crystal	system	theory	remark	result
Sb-doped 2H-MoSe₂ (P63/mmc, 6.25% of Se sites substituted, 2.0×10²¹ cm⁻³)	layered crystal in bulk form, neutral dopant superlattice, r2SCAN+rVV10 cell parameters of the undoped host, SOC excluded	LAK on r2SCAN+rVV10 geometries	not checked against measurements	undoped-host energy of the conduction valley 0.25 of the way from K toward H, measured from the CBM 0.172 eV; doped-minus-undoped energy of the conduction valley at 0.25 of the way from K to H relative to the conduction band edge 0.067 eV; energy of the K valence-band valley below the valence-band maximum in the undoped host 0.315 eV
Br-doped 2H-WSe₂ (P63/mmc, 6.25% of Se sites substituted, 2.0×10²¹ cm⁻³)	layered crystal in bulk form, neutral dopant superlattice, r2SCAN+rVV10 cell parameters of the undoped host, SOC excluded	r2SCAN on r2SCAN+rVV10 geometries	not checked against measurements	undoped-host energy of the conduction valley 0.25 of the way from K toward H, measured from the CBM 0.255 eV; doped-minus-undoped energy of the conduction valley at 0.25 of the way from K to H relative to the conduction band edge 0.244 eV; energy of the K valence-band valley below the valence-band maximum in the undoped host 0.225 eV; doping-induced change in the K valence valley depth beneath the valence band top -0.051 eV
2H-MoSe2 (P63/mmc) with P on 1% of the Se sites (3.2×10²⁰ cm⁻³)	bulk layered crystal, periodic array of neutral dopants, at the undoped r2SCAN+rVV10 lattice, no spin-orbit coupling	TASK on r2SCAN+rVV10 geometries	not checked against measurements	undoped-host energy of the conduction valley 0.25 of the way from K toward H, measured from the CBM 0.032 eV; doped-minus-undoped energy of the conduction valley at 0.25 of the way from K to H relative to the conduction band edge -0.010 eV; energy of the K valence-band valley below the valence-band maximum in the undoped host 0.330 eV; doping-induced change in the K valence valley depth beneath the valence band top 0.029 eV
2H-WSe2 (P63/mmc) with V on 12.5% of the W sites (2.0×10²¹ cm⁻³)	bulk layered crystal, periodic array of neutral dopants, at the undoped r2SCAN+rVV10 lattice, no spin-orbit coupling	r2SCAN on r2SCAN+rVV10 geometries	not checked against measurements	undoped-host energy of the conduction valley 0.25 of the way from K toward H, measured from the CBM 0.255 eV; doped-minus-undoped energy of the conduction valley at 0.25 of the way from K to H relative to the conduction band edge -0.081 eV; energy of the K valence-band valley below the valence-band maximum in the undoped host 0.225 eV; doping-induced change in the K valence valley depth beneath the valence band top 0.074 eV
Cl-doped 2H-WSe₂ (P63/mmc) with 1.56% of Se sites substituted (5.0×10²⁰ cm⁻³)	layered crystal in bulk form, neutral dopant superlattice, r2SCAN+rVV10 cell parameters of the undoped host, SOC excluded	r2SCAN on r2SCAN+rVV10 geometries	not checked against measurements	undoped-host energy of the conduction valley 0.25 of the way from K toward H, measured from the CBM 0.255 eV; doped-minus-undoped energy of the conduction valley at 0.25 of the way from K to H relative to the conduction band edge 0.046 eV; energy of the K valence-band valley below the valence-band maximum in the undoped host 0.225 eV; doping-induced change in the K valence valley depth beneath the valence band top -0.006 eV